DFT results

When CaAl2TiO6 in R3 is calculated with GW (G0W0@HSE06), the calculated smallest direct gap is 5.978 eV. We ran HSE06 on hafnium zirconium titanium oxide (HfZr2TiO8) in I-42m, no. 121 (+2% (001) biaxial strain, out-of-plane dimension fixed) and found that its calculated smallest direct gap is 5.208 eV, its energy relative to the unstrained cell is 15.58 meV/atom and its mean in-plane stress, positive in tension is 10.96 GPa. When Na3TeO3F3 in R3, no. 146 (at 6 GPa) is calculated with r2SCAN, the calculated smallest direct gap is 3.716 eV. When Mg5STe4 in I-4, no. 82 is calculated with HSE06, the calculated smallest direct gap is 3.253 eV, the hole mass (harmonic mean over directions) is 0.599 m_e, the shear modulus (Hill average) is 14.78 GPa, the Young's modulus (Hill average) is 39.54 GPa, the elastic constant C11 is 56.96 GPa and the elastic constant C12 is 30.40 GPa.